triclinic Cs8MnAu8I15Br8 in P1 | r2SCAN+rVV10 | compression modulus: 16 GPa
hexagonal HfTiZnN in P6_3mc | r2SCAN | compression modulus: 150 GPa
LaW4O12 in Im-3m | PBEsol | compression modulus: 241 GPa
NiSnO3 in R3c | r2SCAN+U | compression modulus: 195 GPa
orthorhombic Rb2Cu2SnTe4 in Fmm2 | r2SCAN+rVV10 | compression modulus: 26 GPa
triclinic Y11CrF36 in P1 | r2SCAN | compression modulus: 115 GPa
Ba3Cd9In2 in Immm | r2SCAN | compression modulus: 38 GPa
Mo24GaSi7 in Im-3 | r2SCAN | compression modulus: 263 GPa
tetragonal TbCoSi in P4/nmm | r2SCAN | compression modulus: 94 GPa
tetragonal Eu2IrH4 in I4/mmm | r2SCAN | compression modulus: 51 GPa
SiBr2Cl2 in C2/c | r2SCAN+rVV10 | compression modulus: 7 GPa
orthorhombic CaGa2Te4 in Cccm | r2SCAN+rVV10 | compression modulus: 31 GPa
Ba2ScSbO6 in Fm-3m | r2SCAN+rVV10 | compression modulus: 159 GPa
Li2Cr3TiO8 in R-3m | r2SCAN+U | compression modulus: 144 GPa
trigonal NiOs2O6 in P321 | r2SCAN | compression modulus: 255 GPa
trigonal NaIr2O6 in P-31m | r2SCAN | compression modulus: 65 GPa
orthorhombic RbDyMgSe3 in Cmcm | r2SCAN+rVV10 | compression modulus: 27 GPa
monoclinic hydrazine bisborane in Pc | r2SCAN | compression modulus: 14 GPa
AgGe2Te3 in P-1 | r2SCAN+rVV10 | compression modulus: 30 GPa
orthorhombic Ag2SnSe3 in Cmc2_1 | r2SCAN | compression modulus: 46 GPa
monoclinic Fe2O(PO4) in C2/c | r2SCAN+U | compression modulus: 166 GPa
rhombohedral Na6CuGe2 in R-3m | r2SCAN | compression modulus: 23 GPa
Y2Tc3Al in R-3m | r2SCAN | compression modulus: 148 GPa
orthorhombic PbTi2O5 in Pmmn | r2SCAN+rVV10 | compression modulus: 57 GPa